MgHg2ZnSe4 [Fmm2]
functional: HSE
calculated band gap: 1.27 eV

SnNbMo2S8 [P-6m2]
functional: r2SCAN+D3(BJ)
energy of formation: -0.84 eV per atom

AuAsSe$_{4}$ [C2/c]
functional: GGA-PBEsol
mean electron mass: 0.53 electron masses

SrPb2SnTe4 [P4/mmm], +0.75% shear strain between [110] and [001]
functional: GGA-PBEsol
mean electron mass: 0.13 electron masses